{"compound": "Hf3TiS2Se6", "space_group": "C2/m", "system": "2D slab, 2 monolayers", "method": "HSE06+D3", "cleaving energy [J/m^2]": 0.2}
{"compound": "Ti4C2SbP", "space_group": "P-6m2", "system": "lead substituting for antimony, 1 of 4 replaced", "method": "optB86b-vdW", "DOS within ~0.4 eV of EF [states/eV per atom]": 0.483}
{"compound": "ordered Sn0.6Si0.4", "space_group": "Imma", "system": "neutral tin on the silicon site (site 1 of 2), cell size N_atoms = 30", "method": "r2SCAN meta-GGA", "average outward displacement of the defect's nearest neighbors [angstrom]": 0.179, "largest atomic shift in the host crystal [angstrom]": 0.186}
{"compound": "TiSe", "space_group": "Cmme", "method": "rev-vdW-DF2", "remark": "doubtful: it relaxed to a cell whose proportions differ from the given one's by over 8%", "calculated Eg [eV]": 0.0}
{"compound": "Sc2RhGa3", "space_group": "P63/mmc", "system": "(10-10) facet, 13.6 Å thick", "method": "r2SCAN meta-GGA", "E_vac − EF [eV]": 3.5}
{"compound": "BaCa2P2", "space_group": "P-3m1", "system": "(10-11) surface, 3.6 Å film", "method": "HSE06 hybrid DFT", "nearest-neighbor distance averaged over all atoms [angstrom]": 2.964, "z_max − z_min of the slab's atomic positions [angstrom]": 2.140, "closest atom–atom distance [angstrom]": 2.843}
{"compound": "Mg2InAl3O8", "space_group": "C2/m", "system": "neutral Al vacancy (6-fold site), 28-atom cell", "method": "LAK", "net spin magnetisation per cell [μ_B]": 3, "largest on-site spin moment [μ_B]": 0.604}
{"compound": "Hf3Ti3C2N4", "space_group": "P4mm", "system": "oxygen substituting for nitrogen (site 3 of 4), 1 of 16 replaced", "method": "vdW-DF2", "DOS within ~0.4 eV of EF [states/eV per atom]": 0.300}